formula; symmetry; case; theory; remark; result
trigonal Zr-Pd-Ni-Al compound Zr2PdNi3Al2; P3m1; -; LDA; -; density of states N(E) averaged over approximately EF ± 0.4 eV 0.622 states/eV per atom
orthorhombic platinum boride Pt2B; Fddd; (010) surface plane, film thickness 4.3 Å; PBEsol; -; vacuum work function 5.67 eV
rhombohedral Pb4SnS4Te; R3m; (11-20) surface plane, film thickness 6.3 Å; WC; doubtful: the cells may differ in a second way, such as a distortion that only some of them made, so their differences needn't come from the stated change; electron affinity χ 3.93 eV
half-Heusler TaCoSn; -; Hf incorporated on the Ta sublattice, on 1 of 8 sublattice sites; r2SCAN; doubtful: the moment doesn't fit the electron count, so bands are partly filled on this k-mesh; "net magnetic moment of the simulation cell (spin only) 0.629 μ_B; highest spin magnetic moment among all atomic sites 0.091 μ_B"
tetragonal Al2GeTe; I-42d; -; r2SCAN; -; formation enthalpy -0.27 eV/atom
Ba4Ru3O10; Cmce; Bi substituting for Ru (site 1 of 2), 1 in 6; r²SCAN+rVV10; -; "density of states N(E) averaged over approximately EF ± 0.4 eV 0.255 states/eV per atom; spin polarization around the Fermi energy -66.70 %; net magnetic moment of the simulation cell (spin only) 8.995 μ_B; highest spin magnetic moment among all atomic sites 1.441 μ_B"
rhombohedral potassium yttrium chloride K3YCl6; R-3; neutral Ne interstitial, 30 atoms/cell; HSE06; doubtful: the cell, or its vacuum, may be too small for this result; "calculated largest energy gap near the Fermi level 6.497 eV; calculated energy gap between occupied and unoccupied states 6.497 eV"
orthorhombic Sr-Pt-Cu-Al compound SrPtCuAl5; Imm2; -; PBEsol; -; Debye temperature (elastic) 397.2 K
orthorhombic Ti-Co compound TiCo; Pnma; -; PBEsol+DMFT; -; "maximum PM-phase persistent d-shell moment 0.104 μ_B; largest equal-time local magnetic moment of any d shell 1.626 μ_B; quasiparticle mass renormalization 1.237"
Sr2ZnSbP; Ima2; -; HSE06; -; formation enthalpy -0.96 eV/atom
Sc2PdAu; P4/mmm; (110) surface, 9.4 Å film; r2SCAN; -; surface energy per unit area 1.27 J/m²
Sc-Ni-Ga compound Sc2NiGa; -; (110) film, around 9 Å in thickness, indices relative to the ordered structure's axes, outermost Ni exchanged for Cu; r2SCAN; -; vacuum work function 3.83 eV
La3IrIn3Sn2; P-62m; -; PET-OMat-S (machine-learned potential); -; bulk modulus B0 59 GPa
tetragonal lutetium vanadium bismuth oxide Lu2VBiO8; I-4; -; PBEsol; -; mean atomic volume 12.0 Å3/atom
Y3Sc5N8; Cm; As substituting for N (site 4 of 8), 1 in 16; vdW-DF3-opt1; doubtful: it includes the strain energy of another functional's geometry; substitutional energy 4.31 eV
tetragonal Sc-Pd-Ag compound Sc4Pd5Ag; P4/mmm; (110) surface plane, film thickness 9.3 Å; HSE06; -; vacuum work function 3.78 eV